Computed values

| Formula | Symmetry | System | Functional | Remark | Result |
|---|---|---|---|---|---|
| SiI₂N(C(CH₃)(NCH₃))(CH₃)* → SiIN(C(CH₃)(NCH₃))(CH₃)* + I* on the Co/Si-terminated CoSi(100) surface | - | - | harmonic transition-state theory on rev-vdW-DF2 | this method missed its lab check on barriers; the saddle has no imaginary mode on a rigid slab | log10 of the forward rate constant in s⁻¹ (200 °C) 12.8; log10 of the forward rate constant in s⁻¹ (300 °C) 12.9; log10 of the forward rate constant in s⁻¹ (400 °C) 12.9 |
| Cl substituting for Al at the Σ5 (310)[001] symmetric tilt grain boundary in CsCl-type RuAl | - | 1.18 solute atoms per nm² | PBEsol + Landauer transport | the same calculation in r2SCAN missed its lab check on pure metals' clean boundaries | specific resistance added to the clean boundary's 0.050 fΩ m²; specific resistance 2.28 fΩ m²; mean electron reflection probability 74.9 %; Landauer conductance per area 0.3283 ×10¹⁵ S/m² |
| gas-phase dissociative electron attachment e⁻ + GeMe2Br2 → GeMeBr2⁻ + CH3 | - | - | r²SCAN-D4//ωB97X-D3(BJ) | not checked against measurements | thermochemical threshold energy at 0 K 0.15 eV |
| amorphous phase of In-Ga-Zn-O with 1:1:2 cation stoichiometry | - | Zn atom (bonded to 4 O; 2.46 Å from the defect) at an O vacancy holding two H (charge +2; as one H on metal and a hydroxyl; the missing O was bonded to 2 In and 2 Zn; nearest metals In at 2.0 Å, Zn at 2.5 Å, In at 2.8 Å, Zn at 3.1 Å and Zn at 3.5 Å) | r2SCAN | such values missed their lab check; a learned potential made the glass; the sign means little, as η is near 1 | quadrupole coupling C_Q of ⁶⁷Zn 23.5 MHz; field-gradient asymmetry η 0.96 |
| RhSi | Pnma | 0.2 at.% excess Rh | RPBE + dilute-defect thermodynamics | the same calculation in r2SCAN missed its lab check on diffusion in compounds | effective activation energy at 300 °C of diffusion by the Si vacancy, formation plus migration (along c) 2.03 eV; effective activation energy at 300 °C of diffusion by the Si interstitial, formation plus migration (along c) 4.65 eV |
| SiC | F-43m | perfect 60° dislocation, Burgers vector 1/2⟨110⟩, line along ⟨110⟩, glide plane (111), core structure: Si core: glide set, with a 5/7 ring and its core atoms paired along the line; C core: glide set, with a 5/7 ring and a single period, dipole array with cores 15 Å apart | r2SCAN | not checked against measurements | shortest Si-C bond (at the C core) 1.81 Å; longest Si-C bond (at the C core) 2.04 Å; C-C bond length (at the C core) 1.48 Å |
| zinc-blende CdS | F-43m | Ti on Cd's site, with the pure elements as reservoirs | HSE06 | a hybrid suits this metal reservoir poorly; not checked against measurements | formation energy with Fermi level in mid gap -1.75 eV; most stable charge with Fermi level in mid gap 1 e; formation energy with Fermi level at valence band top (charge +2) -3.65 eV; formation energy with Fermi level at valence band top (charge +1) -2.80 eV; formation energy with Fermi level at valence band top (charge 0) -0.90 eV |
| underdense amorphous InGaZnO₄ of density 4.75 g/cm³ | - | Zn atom (bonded to 4 O; 3.77 Å from the defect) at interstitial H (charge +1; as a hydroxyl; nearest metals In at 2.6 Å, In at 2.7 Å, Zn at 3.0 Å, Zn at 3.6 Å and Zn at 3.8 Å) | HSE06 on r²SCAN geometries | such values missed their lab check; a learned potential made the glass | quadrupole coupling C_Q of ⁶⁷Zn -15.5 MHz |
| dissociation of adsorbed Ta(HCl)(NH)Cl to adsorbed Ta(NH)Cl and HCl on N-terminated ε-TaN(101̄1) | - | - | harmonic transition-state theory on optB88-vdW//rev-vdW-DF2 | the same calculation in rev-vdW-DF2 missed its lab check on barriers; only an estimate, as no saddle converged; a reactant or product has no intact minimum | log10 of the forward rate constant in s⁻¹ (200 °C) 8.8; log10 of the forward rate constant in s⁻¹ (300 °C) 9.5; log10 of the forward rate constant in s⁻¹ (400 °C) 10.0 |
| the reaction ScCp2Cl* + H* → ScCpCl* + CpH* on Al/Sc-terminated Al3Sc(111) | - | - | rev-vdW-DF2 | DFT didn't follow the whole path; an earlier saddle may be higher | Sc-C distance in the transition state (breaking bond) 3.25 Å; C-H distance in the transition state (forming bond) 1.41 Å; magnitude of the transition state's imaginary frequency (rigid slab) 853 cm-1; net Bader charge on the adsorbate in the transition state -1.15 e; zero-point correction to the forward barrier -0.09 eV |
| nickel monoaluminide | Pm3̄m | vacancy-mediated rhodium diffusion, Al-site species + V_Al pair, chemical-potential range cut off by elemental precipitation or spontaneous vacancies, stability against other compounds not imposed | PBEsol on r²SCAN geometries | the same calculation in r2SCAN missed its lab check; a lower, disordered structure isn't counted; an upper bound; diffusion in real samples may be far faster | activation energy of diffusion with equilibrium vacancies (Ni-rich) 2.82 eV; activation energy of diffusion with equilibrium vacancies (Al-rich) 3.94 eV |
| hydroxylated m-HfO₂(1̄11) slab with 2.3 singly coordinated and 2.3 bridge-bonded OH groups per nm² of surface | - | surface Hf atom (bonded to 6 O, and to F of the adsorbate; 1.6 Å below the adsorbate-free surface's top heavy atom; one of 2 alike) beside intact adsorbed MoF6, surface coverage 0.76 nm⁻² | PBEsol ΔSCF on r²SCAN+rVV10 geometries | its lab check passed, but had no case like this; partly dissociated, with a bond stretched by over 18%; less sure for a transition metal in a compound | core-level Hf 4f7/2 binding-energy shift (relative to the substrate's own line) 0.25 eV |
| tetragonal (P42/nmc) Hf0.5Zr0.5O2 with Pb on 9.38% of the cation sites and compensating vacancies on 4.69% of the O sites | - | stress-free, one quasi-random Zr15Hf14Pb3O61 cell | HSE06 | the same calculation in r2SCAN+rVV10 missed its lab check; the tetragonal cell is distorted, and is tetragonal only on average | mean static permittivity (at fixed strain) 28.6; lowest principal static permittivity (at fixed strain) 24.1; middle principal static permittivity (at fixed strain) 29.3; highest principal static permittivity (at fixed strain) 32.4 |
| wurtzite Al0.67Sc0.33N with Ga on 16.7% of the cation sites | - | (0001) film at -1% biaxial strain, one quasi-random Al24Sc16Ga8N48 cell | r²SCAN+rVV10 | - | effective coordination number of N 3.8; mean bond length of N 1.948 Å |
| V_O-2H complex in a-InGaO with In:Ga = 1:1 | - | average over sites | HSE06 (relaxed in HSE06) + transition-state theory with r²SCAN prefactors | a learned potential made the glass; not checked against measurements | log10 of the lowest-barrier hop's rate per second (charge 0, from two H on metals to one H on metal and a hydroxyl, at 100 °C) -3.6; log10 of the lowest-barrier hop's rate per second (charge 0, from two H on metals to one H on metal and a hydroxyl, at 250 °C) 1.2; log10 of the lowest-barrier hop's rate per second (charge 0, from two H on metals to one H on metal and a hydroxyl, at 400 °C) 3.9 |
| clean Si(001)-(2×1) with a top layer of Ge | - | reaction Ga (second layer) + Ge (top layer) → Ga (top layer) + Ge (second layer) (direct exchange between the top two layers; the two bonded atoms swap places directly, with no adatom or vacancy to help), A = 2.36 nm² per surface cell | HSE06-D3(BJ)//r²SCAN+rVV10 | not checked against measurements; its electronic state is in doubt | reaction energy -0.38 eV |
| α-cristobalite SiO₂(101) with 4.9 single Si-OH groups per nm² | - | etch step (*NH)2(*O)SiF + CH3F(g) → (*NH)(*O)SiF2 + *NH(CH3) (CH3F breaking the Si-N back bond; NH in place of two of the site's O neighbours), surface area of 1.63 nm² per cell | r²SCAN+rVV10 | - | zero-point correction to the activation barrier (from the adsorbed state) -0.03 eV; zero-point correction to the transition-state energy (relative to the separated reactants) 0.01 eV; zero-point correction to the adsorption energy before reaction 0.04 eV; zero-point correction to the reaction energy (from the separated reactants to the product) 0.12 eV |
| ferroelectric lithium niobate | - | yttrium substituting for lithium | r2SCAN | - | distance from the Y atom to its nearest neighbour, O (charge +2) 2.16 Å; displacement of the Y atom from the lattice site (charge +2) 0.33 Å |
| (0001)-oriented hexagonal La₂O₃ with a hydroxylated surface carrying 10.0 OH sites per nm² | - | C atom (in C6H16HfN2; bonded to 3 H and C; one of 2 alike) of the adsorbed product of the step O-H* + O-Hf(NEtMe)3* → (O)2Hf(NEtMe)2* + HNEtMe (earlier: Hf(NEtMe)4 binds at O-H and loses NEtMe as HNEtMe), surface coverage 0.83 nm⁻² | r²SCAN on r²SCAN+rVV10 geometries | one of several forms of this termination; the surface is metastable, as it has a lower form; the product may have lower forms; a little less sure, as it converged slowly | Bader charge of C (with the core hole, counting its charge) -1.08 e; adsorbate's gain of Bader electrons with the core hole (which overstates the charge transfer) 0.11 |
| interstitial N at the Al₃Sc(111)/Ti-terminated TiN(111) coincidence interface | - | Γ = 1/0.87 atoms/nm², 1:4 interface supercell, twisted by 0°, TiN lattice strained -3.4% and -3.4% | r2SCAN | not checked against measurements; an idealized interface, with no sites tried inside the TiN | segregation energy from an interstitial site in bulk Al3Sc (negative if bound) (most stable site) -1.05 eV |
| reaction Co(acac)* + O* → Co(CH3C(O)CHC(CH2)O)* + OH* on Co(0001) | - | acac: acetylacetonate | r²SCAN+rVV10//rev-vdW-DF2 | this method puts whole depositions too far uphill | reaction energy (each species adsorbed separately) -0.35 eV |
| the gas-phase reaction InH2(SH) → InH2 + SH | - | - | a collision-limit estimate on ωB97M(2)//PBE0-D3(BJ) | not checked against measurements | log10 of an upper bound on the high-pressure rate constant in s⁻¹ (200 °C) -19.7; log10 of an upper bound on the high-pressure rate constant in s⁻¹ (300 °C) -13.3; log10 of an upper bound on the high-pressure rate constant in s⁻¹ (400 °C) -8.9 |
| diamond cubic Si | Fd-3m | B on Si's site next to a vacancy of Si, in its lowest form at each charge | HSE06 | it may have changed its form | transition level above the valence band top at -1% strain under uniaxial stress along [110] in the most favourable orientation (+1/0) 0.082 eV |
| Li₃Tl | Fm3̄m | r2SCAN-optimized geometry | HSE06 | - | product ρλ of resistivity and mean free path (constant mean free path) 10.3 ×10⁻¹⁶ Ω m² |